{"compound": "VWTaC3", "space_group": "P3m1", "system": "Ti substituting for V, 1 in 4", "method": "LDA", "remark": "doubtful: it includes the strain energy of another functional's geometry", "substitution energy [eV]": -1.23}
{"compound": "(010) orthorhombic La₅PAs₄ surface", "space_group": "Immm, no. 71", "system": "9.1 Å film", "method": "r2SCAN", "mean distance to the nearest neighbour [Å]": 3.028, "distance between the film's outermost nuclei [Å]": 6.148, "shortest distance between two atoms [Å]": 2.969}
{"compound": "Rh8Pt", "space_group": "I4/mmm", "system": "(100) surface, 8.1 Å film", "method": "HSE12s", "calculated band gap [eV]": 0.00}
{"compound": "Co2PtNi2Al5", "space_group": "P4mm", "system": "neutral Pt-on-Al antisite (next to 5 Al, 4 Ni and 4 Pt), 40-atom cell, from the pure elements", "method": "LAK", "remark": "doubtful: it includes the strain energy of another functional's geometry", "defect formation energy [eV]": 0.88}
{"compound": "orthorhombic VW₃Se₈", "space_group": "Pmm2, no. 25", "method": "r2SCAN+D3(BJ)", "lattice constant a [Å]": 3.303, "lattice constant b [Å]": 12.90, "lattice constant c [Å]": 5.730}
{"compound": "MoPt5Cu4", "space_group": "P4/mmm", "system": "(101) surface, 10.9 Å film", "method": "r2SCAN+D3(BJ)+SOC", "density of states within about 0.2 eV of the Fermi level [states/eV per atom]": 0.718}
{"compound": "trigonal CoPd", "space_group": "P3̄m1, no. 164", "method": "PBEsol", "volume [Å³/atom]": 12.7}
{"compound": "(010) monoclinic LaBrI₂ surface", "space_group": "P2₁/m, no. 11", "system": "11.4 Å film", "method": "HSE06", "mean distance to the nearest neighbour [Å]": 3.134, "distance between the film's outermost nuclei [Å]": 9.915, "shortest distance between two atoms [Å]": 2.930}
{"compound": "monoclinic Ta₂Nb₂Se₃S₃", "space_group": "Pm, no. 6", "method": "r2SCAN", "energy of formation [eV/atom]": -1.07}
{"compound": "RhNi3", "space_group": "I4/mmm", "system": "(100) surface, 5.3 Å film", "method": "PBEsol+DMFT", "largest lasting moment of a d shell in the paramagnet [μB]": 0.575, "largest instantaneous moment of a d shell [μB]": 1.241, "mass enhancement of the quasiparticles": 2.317}
{"compound": "monoclinic Y₂C₃N₆", "space_group": "C2/m, no. 12", "method": "MACE-MPA-0 (machine-learned potential)", "shear modulus (Hill average) [GPa]": 41.92, "Young's modulus (Hill average) [GPa]": 111.9, "Poisson's ratio (Hill average)": 0.335}
{"compound": "rhombohedral InGaZnO₄ (IGZO)", "space_group": "R3m, no. 160", "system": "calcium substituting for gallium, 1 in 7", "method": "PBEsol", "remark": "doubtful: the moment doesn't fit the electron count, so bands are partly filled on this k-mesh", "net spin moment of the cell [μB]": 0.551, "largest spin moment on one atom [μB]": 0.054}